α-iron(II) sulphate (#63) was studied in PBE, where its unit-cell edge length a equals 5.309 Å, its unit-cell edge length b equals 8.127 Å, its lattice constant c equals 6.741 Å, its density equals 3.469 g/cm^3, its mean nearest-neighbour distance equals 1.582 Å and its minimum distance from O to its nearest neighbors equals 1.483 Å. Measurements on it find a density of 3.65 g/cm³ (α, CrVO4 type, powder, X-ray density).

MgSSnTe (#123) (at a pressure of 2 GPa) was studied in PBE, where its unit-cell edge length a equals 4.087 Å, its lattice constant c equals 6.015 Å, its density equals 5.003 g/cm^3, its mean nearest-neighbour distance equals 2.890 Å, its minimum distance from Mg to its nearest neighbors equals 2.890 Å and its longest center-to-vertex distance in the Mg coordination polyhedron equals 3.007 Å.

Within PBE, NiPt3Si4 (I4mm) is found to have a unit-cell edge length a of 4.791 Å, a lattice constant c of 9.843 Å, a density of 11.12 g/cm^3 and a mean nearest-neighbour distance of 2.407 Å.

Zr2Nb3N5 (R-3m) was studied in r²SCAN, where its unit-cell edge length a equals 3.177 Å, its lattice constant c equals 38.57 Å, its density equals 7.852 g/cm^3, its mean nearest-neighbour distance equals 2.230 Å, its minimum distance from N to its nearest neighbors equals 2.207 Å and its longest center-to-vertex distance in the N coordination polyhedron equals 2.276 Å.